Relaxed structures from a DFT study of interstitial Ca at the Frank partial of interstitial type in Si (Fd-3m)

They can include metastable forms and reference structures, such as a clean host or a free molecule. Learned potentials proposed many of the starting structures, and made any amorphous part.

The defect in the dipole's cell (CaSi624, charge +2), relaxed in r2SCAN:
625
Lattice="20.0514 -20.3168 -0.0005 20.2121 20.3168 -0.0013 0 0 15.3992" pbc="T T T"
Si 25.355 -12.397 0.018
Si 18.64 -9.759 0.018
Si 14.11 -9.166 0.005
Si 20.887 -9.013 0.038
Si 14.126 -6.773 0.043
Si 25.555 6.786 0.044
Si 18.796 9.02 0.036
Si 25.576 9.178 0.004
Si 21.044 9.769 0.017
Si 14.338 12.406 0.015
Si 25.36 -10.055 0.055
Si 27.646 -9.531 0.098
Si 27.631 -7.15 0.107
Si 20.904 -6.663 0.077
Si 29.912 -6.621 0.111
Si 23.181 -5.977 0.095
Si 16.359 -5.899 0.067
Si 29.862 -4.242 0.111
Si 23.202 -3.6 0.131
Si 16.37 -3.519 0.118
Si 25.478 -2.885 0.14
Si 11.795 -2.813 0.12
Si 18.645 -2.737 0.127
Si 21.026 2.752 0.129
Si 27.883 2.834 0.125
Si 23.303 3.533 0.119
Si 16.445 3.606 0.139
Si 23.321 5.912 0.068
Si 16.49 5.982 0.097
Si 9.775 6.563 0.129
Si 18.768 6.67 0.078
Si 12.039 7.142 0.116
Si 12.036 9.524 0.096
Si 14.318 10.06 0.055
Si 18.698 -0.365 0.192
Si 20.973 0.38 0.192
Si 14.16 2.896 0.166
Si 9.758 4.166 0.175
Si 25.496 -0.464 0.275
Si 14.17 0.475 0.278
Si 11.911 -0.294 0.424
Si 27.755 0.315 0.418
Si 8.309 -1.341 1.473
Si 31.388 1.331 1.488
Si 6.022 -1.137 1.597
Si 33.684 1.173 1.603
Si 19.762 -19.145 1.75
Ca 31.063 -2.112 1.671
Si 35.911 -1.955 1.744
Si 33.825 -1.082 1.658
Si 5.962 1.124 1.656
Si 3.853 1.957 1.738
Si 37.829 1.986 1.732
Si 22.106 18.347 1.731
Si 19.962 19.161 1.748
Si 17.567 -15.991 1.838
Si 6.389 -4.772 1.84
Si 8.505 -3.638 1.84
Si 31.189 3.648 1.84
Si 33.31 4.781 1.841
Si 19.944 15.213 1.85
Si 22.138 16.006 1.833
Si 24.122 -16.06 1.869
Si 19.762 -15.203 1.855
Si 26.441 -13.251 1.943
Si 13.078 -13.207 1.87
Si 19.75 -12.873 1.898
Si 15.262 -12.232 1.89
Si 21.984 -12.15 1.919
Si 15.266 -9.874 1.927
Si 10.804 -9.578 1.893
Si 17.494 -9.019 1.947
Si 10.852 -7.198 1.889
Si 33.327 -4.711 1.872
Si 35.632 -4.245 1.856
Si 6.366 4.74 1.897
Si 28.835 7.207 1.891
Si 22.192 9.03 1.945
Si 28.884 9.587 1.893
Si 24.419 9.886 1.925
Si 17.709 12.153 1.914
Si 24.431 12.242 1.886
Si 19.943 12.882 1.893
Si 26.614 13.218 1.866
Si 13.243 13.269 1.937
Si 28.735 -10.439 2.028
Si 21.993 -9.818 1.961
Si 24.266 -9.201 1.984
Si 31 -7.502 2.038
Si 24.268 -6.844 2.019
Si 17.506 -6.657 1.988
Si 26.546 -6.249 2.045
Si 12.971 -6.032 1.971
Si 19.767 -5.883 2.007
Si 12.96 -3.595 2.035
Si 19.793 -3.519 2.049
Si 15.218 -2.735 2.05
Si 19.874 3.531 2.049
Si 26.715 3.613 2.04
Si 19.909 5.894 2.006
Si 26.712 6.05 1.974
Si 13.105 6.209 2.044
Si 22.171 6.669 1.988
Si 15.383 6.829 2.018
Si 8.693 7.498 2.039
Si 15.408 9.193 1.98
Si 17.683 9.818 1.957
Si 10.952 10.436 2.027
Si 26.437 -3.854 2.087
Si 22.078 -2.786 2.067
Si 22.111 -0.41 2.125
Si 17.561 0.424 2.124
Si 17.587 2.8 2.067
Si 24.456 2.752 2.052
Si 10.791 3.158 2.134
Si 13.068 3.802 2.081
Si 28.668 -3.266 2.17
Si 15.297 -0.34 2.176
Si 24.377 0.357 2.177
Si 10.878 0.721 2.422
Si 28.702 -0.688 2.473
Si 8.832 -0.07 3.335
Si 30.843 0.146 3.42
Si 5.048 -1.93 3.544
Si 2.896 -1.158 3.646
Si 36.83 1.18 3.65
Si 7.161 1.595 3.575
Si 34.676 1.951 3.551
Si 20.772 -18.339 3.679
Si 32.688 -1.495 3.706
Si 36.882 -1.131 3.671
Si 2.857 1.155 3.663
Si 18.961 18.354 3.681
Si 20.839 -15.997 3.775
Si 23.055 -15.26 3.797
Si 16.474 -15.223 3.769
Si 16.43 -12.902 3.811
Si 23.079 -12.946 3.841
Si 18.643 -12.098 3.827
Si 11.951 -10.233 3.819
Si 9.704 -6.544 3.803
Si 5.187 -4.22 3.756
Si 9.727 -4.154 3.788
Si 32.265 -3.83 3.834
Si 7.447 3.882 3.819
Si 29.968 4.161 3.794
Si 34.515 4.24 3.759
Si 29.987 6.556 3.805
Si 32.121 7.719 3.799
Si 27.737 10.244 3.818
Si 21.053 12.109 3.822
Si 27.784 12.609 3.795
Si 23.265 12.916 3.806
Si 16.618 12.957 3.834
Si 23.232 15.238 3.764
Si 16.649 15.27 3.788
Si 18.867 16.012 3.768
Si 25.359 -12.39 3.87
Si 25.368 -10.046 3.907
Si 18.64 -9.758 3.869
Si 14.111 -9.165 3.855
Si 20.888 -9.012 3.89
Si 14.126 -6.773 3.893
Si 20.904 -6.661 3.929
Si 16.359 -5.899 3.917
Si 23.321 5.913 3.917
Si 16.49 5.982 3.947
Si 18.768 6.67 3.927
Si 25.554 6.787 3.895
Si 18.796 9.02 3.885
Si 25.576 9.178 3.853
Si 12.036 9.524 3.949
Si 21.044 9.769 3.866
Si 14.318 10.06 3.9
Si 14.337 12.406 3.86
Si 27.655 -9.517 3.951
Si 27.647 -7.131 3.972
Si 29.92 -6.557 3.972
Si 23.182 -5.975 3.951
Si 29.915 -4.148 4.03
Si 23.197 -3.597 4
Si 16.37 -3.518 3.968
Si 25.472 -2.881 4.048
Si 11.795 -2.812 3.969
Si 18.645 -2.737 3.979
Si 18.699 -0.365 4.041
Si 20.974 0.38 4.043
Si 21.026 2.752 3.979
Si 14.16 2.896 4.015
Si 27.881 2.853 3.982
Si 23.303 3.533 3.971
Si 16.445 3.606 3.988
Si 9.758 4.166 4.025
Si 9.775 6.564 3.979
Si 12.039 7.143 3.966
Si 25.495 -0.457 4.137
Si 14.17 0.475 4.128
Si 11.911 -0.294 4.273
Si 27.747 0.352 4.336
Si 8.31 -1.341 5.322
Si 6.024 -1.137 5.445
Si 31.425 1.382 5.392
Si 5.962 1.124 5.505
Si 33.712 1.185 5.47
Si 19.764 -19.144 5.6
Si 35.915 -1.954 5.603
Si 33.835 -1.068 5.635
Si 3.854 1.958 5.587
Si 37.832 1.989 5.587
Si 22.108 18.347 5.581
Si 19.965 19.162 5.601
Si 24.123 -16.059 5.719
Si 17.569 -15.987 5.689
Si 19.764 -15.198 5.705
Si 13.081 -13.199 5.722
Si 19.755 -12.868 5.748
Si 15.265 -12.227 5.74
Si 10.805 -9.576 5.743
Si 10.852 -7.197 5.738
Si 6.39 -4.773 5.689
Si 35.636 -4.246 5.711
Si 8.505 -3.638 5.689
Si 31.192 3.678 5.706
Si 6.366 4.741 5.747
Si 33.317 4.793 5.697
Si 28.835 7.208 5.74
Si 28.884 9.588 5.741
Si 24.432 12.242 5.735
Si 19.943 12.882 5.743
Si 26.614 13.218 5.716
Si 19.943 15.212 5.698
Si 22.138 16.006 5.682
Si 26.442 -13.25 5.794
Si 21.989 -12.142 5.769
Si 15.267 -9.871 5.777
Si 22.004 -9.807 5.811
Si 24.279 -9.182 5.834
Si 17.495 -9.017 5.798
Si 17.507 -6.656 5.839
Si 12.971 -6.032 5.821
Si 33.339 -4.733 5.751
Si 26.711 6.054 5.826
Si 22.171 6.669 5.838
Si 22.192 9.03 5.794
Si 15.407 9.194 5.828
Si 17.683 9.818 5.806
Si 24.42 9.885 5.775
Si 17.709 12.153 5.763
Si 13.249 13.256 5.784
Si 28.736 -10.438 5.879
Si 30.997 -7.49 5.887
Si 24.294 -6.819 5.87
Si 26.575 -6.199 5.898
Si 19.767 -5.882 5.859
Si 26.604 -3.793 5.937
Si 12.96 -3.595 5.885
Si 19.789 -3.518 5.903
Si 22.071 -2.785 5.928
Si 15.219 -2.735 5.899
Si 17.588 2.8 5.916
Si 24.456 2.753 5.904
Si 19.875 3.531 5.899
Si 26.713 3.62 5.899
Si 13.068 3.802 5.931
Si 19.91 5.894 5.855
Si 13.105 6.209 5.894
Si 15.383 6.83 5.867
Si 8.693 7.499 5.889
Si 10.95 10.445 5.874
Si 28.881 -3.131 5.991
Si 22.107 -0.409 5.978
Si 15.297 -0.339 6.026
Si 17.562 0.424 5.974
Si 24.371 0.357 6.037
Si 10.79 3.159 5.984
Si 28.808 -0.696 6.3
Si 10.878 0.721 6.272
Si 8.831 -0.07 7.185
Si 30.861 0.083 7.215
Si 5.053 -1.93 7.392
Si 7.16 1.595 7.425
Si 34.683 1.969 7.417
Si 20.775 -18.338 7.529
Si 32.527 -1.584 7.457
Si 2.902 -1.158 7.494
Si 36.889 -1.136 7.528
Si 2.859 1.155 7.512
Si 36.831 1.178 7.501
Si 18.967 18.353 7.534
Si 20.839 -15.996 7.625
Si 23.055 -15.259 7.646
Si 16.479 -15.216 7.621
Si 5.188 -4.22 7.605
Si 9.726 -4.154 7.638
Si 34.52 4.254 7.616
Si 32.119 7.723 7.649
Si 27.784 12.608 7.645
Si 23.233 15.237 7.612
Si 16.654 15.269 7.641
Si 18.871 16.012 7.619
Si 16.434 -12.896 7.661
Si 23.079 -12.946 7.691
Si 25.358 -12.39 7.719
Si 18.646 -12.094 7.677
Si 11.95 -10.23 7.669
Si 18.644 -9.754 7.719
Si 14.111 -9.163 7.705
Si 20.893 -9.008 7.739
Si 14.126 -6.772 7.743
Si 9.704 -6.545 7.653
Si 32.241 -3.871 7.66
Si 7.447 3.881 7.668
Si 29.958 4.174 7.651
Si 29.983 6.563 7.659
Si 25.554 6.789 7.748
Si 18.796 9.02 7.734
Si 25.576 9.179 7.704
Si 21.044 9.769 7.715
Si 14.319 10.057 7.75
Si 27.738 10.243 7.668
Si 21.054 12.108 7.671
Si 14.339 12.401 7.711
Si 23.266 12.916 7.656
Si 16.619 12.956 7.684
Si 25.368 -10.047 7.756
Si 27.652 -9.518 7.799
Si 27.645 -7.136 7.816
Si 20.911 -6.657 7.778
Si 29.909 -6.554 7.823
Si 23.19 -5.969 7.799
Si 16.359 -5.898 7.768
Si 23.227 -3.594 7.84
Si 16.368 -3.518 7.819
Si 11.794 -2.812 7.819
Si 18.643 -2.736 7.831
Si 21.026 2.753 7.829
Si 27.888 2.834 7.828
Si 23.303 3.534 7.822
Si 16.445 3.606 7.837
Si 23.321 5.913 7.768
Si 16.49 5.982 7.795
Si 9.775 6.563 7.829
Si 18.768 6.67 7.776
Si 12.038 7.144 7.814
Si 12.035 9.527 7.796
Si 29.928 -4.156 7.869
Si 25.513 -2.881 7.87
Si 18.698 -0.364 7.893
Si 20.973 0.382 7.896
Si 14.16 2.896 7.865
Si 9.758 4.166 7.874
Si 25.507 -0.461 7.984
Si 14.17 0.475 7.978
Si 11.911 -0.294 8.123
Si 27.764 0.319 8.144
Si 8.31 -1.341 9.172
Si 31.401 1.364 9.187
Si 6.023 -1.138 9.297
Si 33.688 1.157 9.301
Si 19.769 -19.143 9.45
Si 35.865 -1.948 9.436
Si 33.76 -1.104 9.356
Si 5.961 1.124 9.355
Si 3.853 1.957 9.439
Si 37.836 1.988 9.434
Si 22.119 18.346 9.429
Si 19.981 19.163 9.446
Si 17.571 -15.988 9.538
Si 6.389 -4.773 9.54
Si 8.505 -3.638 9.54
Si 31.191 3.66 9.546
Si 33.308 4.796 9.545
Si 19.948 15.21 9.546
Si 22.142 16.005 9.531
Si 24.122 -16.06 9.569
Si 19.765 -15.198 9.555
Si 26.441 -13.251 9.642
Si 13.079 -13.197 9.571
Si 19.756 -12.868 9.598
Si 15.264 -12.226 9.59
Si 21.99 -12.142 9.619
Si 15.268 -9.87 9.627
Si 10.804 -9.576 9.594
Si 17.496 -9.016 9.647
Si 10.851 -7.197 9.588
Si 33.339 -4.737 9.575
Si 35.634 -4.246 9.559
Si 6.365 4.74 9.597
Si 28.834 7.21 9.594
Si 22.192 9.03 9.645
Si 28.884 9.589 9.594
Si 24.42 9.886 9.626
Si 17.711 12.15 9.611
Si 24.432 12.242 9.586
Si 19.944 12.88 9.592
Si 26.615 13.217 9.566
Si 13.249 13.256 9.633
Si 28.735 -10.439 9.726
Si 22.005 -9.807 9.66
Si 24.28 -9.181 9.683
Si 30.997 -7.494 9.728
Si 24.297 -6.818 9.719
Si 17.509 -6.655 9.688
Si 26.577 -6.2 9.742
Si 12.971 -6.032 9.671
Si 19.77 -5.88 9.706
Si 12.959 -3.595 9.735
Si 19.797 -3.517 9.748
Si 15.217 -2.735 9.749
Si 19.874 3.532 9.749
Si 26.719 3.611 9.743
Si 19.909 5.895 9.706
Si 26.713 6.048 9.676
Si 13.105 6.208 9.742
Si 22.171 6.669 9.688
Si 15.384 6.827 9.716
Si 8.692 7.498 9.738
Si 15.409 9.19 9.676
Si 17.684 9.816 9.656
Si 10.95 10.443 9.723
Si 26.611 -3.793 9.779
Si 28.889 -3.145 9.827
Si 22.084 -2.785 9.766
Si 22.114 -0.409 9.827
Si 17.56 0.425 9.824
Si 17.587 2.802 9.766
Si 24.459 2.751 9.753
Si 10.79 3.158 9.833
Si 13.068 3.801 9.78
Si 15.296 -0.339 9.876
Si 24.381 0.356 9.882
Si 28.809 -0.708 10.133
Si 10.878 0.72 10.121
Si 8.832 -0.071 11.035
Si 30.864 0.08 11.034
Si 5.052 -1.931 11.245
Si 32.534 -1.589 11.247
Si 34.678 1.96 11.235
Si 2.9 -1.159 11.348
Si 36.892 -1.138 11.342
Si 36.828 1.176 11.345
Si 7.16 1.595 11.275
Si 20.773 -18.339 11.381
Si 2.857 1.154 11.364
Si 18.97 18.352 11.367
Si 20.839 -15.997 11.475
Si 23.054 -15.261 11.496
Si 16.476 -15.219 11.468
Si 16.432 -12.899 11.51
Si 23.078 -12.947 11.54
Si 18.645 -12.095 11.527
Si 11.95 -10.231 11.52
Si 9.704 -6.545 11.504
Si 5.188 -4.221 11.456
Si 9.726 -4.154 11.488
Si 32.24 -3.872 11.483
Si 7.447 3.881 11.518
Si 29.963 4.164 11.493
Si 34.518 4.246 11.455
Si 29.986 6.556 11.508
Si 32.118 7.722 11.499
Si 27.737 10.244 11.519
Si 21.053 12.109 11.522
Si 27.784 12.608 11.496
Si 23.265 12.916 11.507
Si 16.621 12.953 11.532
Si 23.232 15.237 11.463
Si 16.662 15.265 11.478
Si 18.877 16.011 11.466
Si 25.357 -12.393 11.568
Si 25.366 -10.049 11.605
Si 18.643 -9.756 11.568
Si 27.651 -9.522 11.647
Si 14.111 -9.164 11.555
Si 20.891 -9.009 11.587
Si 14.126 -6.772 11.593
Si 20.91 -6.659 11.627
Si 23.188 -5.971 11.646
Si 16.359 -5.898 11.616
Si 23.321 5.913 11.618
Si 16.489 5.983 11.647
Si 18.768 6.67 11.627
Si 25.555 6.786 11.595
Si 18.796 9.02 11.585
Si 25.576 9.178 11.554
Si 12.037 9.52 11.641
Si 21.044 9.769 11.566
Si 14.32 10.049 11.599
Si 14.343 12.391 11.551
Si 27.644 -7.141 11.66
Si 29.908 -6.563 11.666
Si 29.929 -4.167 11.706
Si 23.223 -3.595 11.686
Si 16.369 -3.518 11.666
Si 25.508 -2.883 11.708
Si 11.794 -2.813 11.669
Si 18.644 -2.736 11.675
Si 18.698 -0.364 11.741
Si 20.972 0.381 11.741
Si 21.026 2.752 11.678
Si 27.891 2.827 11.676
Si 14.16 2.896 11.715
Si 23.303 3.533 11.669
Si 16.445 3.607 11.688
Si 9.757 4.165 11.724
Si 9.774 6.561 11.678
Si 12.039 7.139 11.663
Si 25.512 -0.464 11.834
Si 14.169 0.475 11.828
Si 11.911 -0.294 11.973
Si 27.776 0.308 11.984
Si 8.31 -1.341 13.023
Si 31.41 1.355 13.009
Si 6.024 -1.138 13.148
Si 33.841 -1.085 13.086
Si 33.698 1.173 13.136
Si 5.962 1.124 13.205
Si 19.76 -19.145 13.3
Si 35.92 -1.957 13.269
Si 3.854 1.957 13.289
Si 37.826 1.986 13.282
Si 22.107 18.347 13.28
Si 19.963 19.161 13.294
Si 24.122 -16.061 13.418
Si 17.568 -15.99 13.386
Si 19.763 -15.2 13.404
Si 13.079 -13.204 13.419
Si 19.753 -12.87 13.447
Si 15.263 -12.23 13.439
Si 10.804 -9.577 13.444
Si 10.852 -7.198 13.439
Si 6.389 -4.773 13.39
Si 33.362 -4.759 13.367
Si 35.652 -4.249 13.402
Si 8.505 -3.638 13.39
Si 31.191 3.652 13.395
Si 6.365 4.739 13.446
Si 33.311 4.786 13.39
Si 28.835 7.206 13.441
Si 28.884 9.587 13.444
Si 24.432 12.242 13.436
Si 19.943 12.882 13.443
Si 26.614 13.218 13.416
Si 19.946 15.212 13.398
Si 22.14 16.006 13.383
Si 26.44 -13.253 13.492
Si 21.988 -12.144 13.468
Si 15.266 -9.873 13.476
Si 22.001 -9.81 13.509
Si 24.277 -9.186 13.532
Si 17.494 -9.018 13.496
Si 17.507 -6.657 13.537
Si 12.971 -6.032 13.521
Si 26.712 6.047 13.524
Si 22.171 6.669 13.538
Si 22.192 9.03 13.495
Si 15.408 9.193 13.531
Si 17.683 9.818 13.507
Si 24.419 9.886 13.475
Si 17.709 12.152 13.462
Si 13.254 13.236 13.476
Si 28.733 -10.443 13.574
Si 31.002 -7.512 13.561
Si 24.291 -6.823 13.567
Si 26.571 -6.207 13.586
Si 19.767 -5.883 13.554
Si 26.592 -3.8 13.619
Si 12.96 -3.595 13.584
Si 19.791 -3.519 13.595
Si 22.074 -2.787 13.608
Si 15.219 -2.735 13.599
Si 24.457 2.75 13.601
Si 17.587 2.801 13.616
Si 19.874 3.531 13.599
Si 26.716 3.609 13.585
Si 13.068 3.802 13.63
Si 19.909 5.894 13.556
Si 13.105 6.209 13.593
Si 15.383 6.829 13.569
Si 8.692 7.495 13.588
Si 10.952 10.429 13.57
Si 28.869 -3.153 13.653
Si 22.107 -0.411 13.673
Si 15.297 -0.34 13.726
Si 17.561 0.424 13.673
Si 24.372 0.354 13.722
Si 10.79 3.158 13.684
Si 28.83 -0.716 13.989
Si 10.878 0.721 13.972
Si 8.832 -0.07 14.885
Si 30.921 0.057 14.864
Si 32.715 -1.59 15.002
Si 5.048 -1.93 15.094
Si 7.161 1.595 15.125
Si 34.665 1.951 15.093
Si 20.771 -18.341 15.228
Si 2.896 -1.159 15.196
Si 36.876 -1.134 15.206
Si 2.856 1.154 15.212
Si 36.82 1.178 15.198
Si 18.957 18.354 15.225
Si 20.837 -15.999 15.324
Si 23.053 -15.263 15.346
Si 16.475 -15.224 15.318
Si 5.187 -4.22 15.306
Si 9.726 -4.154 15.338
Si 32.256 -3.927 15.267
Si 29.96 4.159 15.34
Si 34.517 4.24 15.305
Si 32.12 7.717 15.348
Si 27.784 12.608 15.346
Si 23.232 15.238 15.314
Si 16.655 15.268 15.337
Si 18.871 16.013 15.319
Si 23.076 -12.95 15.39
Si 16.429 -12.903 15.36
Si 18.642 -12.098 15.376
Si 11.951 -10.234 15.369
Si 9.704 -6.545 15.353
Si 7.447 3.881 15.368
Si 29.986 6.554 15.357
Si 27.737 10.243 15.368
Si 21.053 12.109 15.372
Si 23.265 12.917 15.356
Si 16.619 12.955 15.384
